Calculated properties

Formula; Space group; Case; Functional; Result
MgAl2O4 spinel; Fd-3m; In on Al's site; r²SCAN; "nearest-neighbor In-O distance (charge state 0) 2.12 Å; In off-site displacement, q = 0 0.00 Å; nearest-neighbor In-O distance (charge state -2) 2.31 Å; In off-site displacement, q = -2 0.40 Å"
monoclinic HfO2; P21/c; In on Hf's site; DD-RSH-CAM; "nearest-neighbor In-O distance (charge state +3) 2.00 Å; In off-site displacement, q = +3 0.73 Å; nearest-neighbor In-O distance (charge state +2) 2.05 Å; In off-site displacement, q = +2 0.30 Å; nearest-neighbor In-O distance (charge state +1) 2.07 Å; In off-site displacement, q = +1 0.15 Å"
hafnium zirconate; No. 4; In-for-Zr substitution, an ordered alloy; HSE06; "nearest-neighbor In-O distance (charge state +1) 2.07 Å; In off-site displacement, q = +1 0.16 Å; nearest-neighbor In-O distance (charge state -1) 2.09 Å; In off-site displacement, q = -1 0.06 Å"
ferroelectric lithium metatantalate; No. 161; In-for-Ta substitution; HSE06; "nearest-neighbor In-O distance (charge state -2) 2.08 Å; In off-site displacement, q = -2 0.01 Å"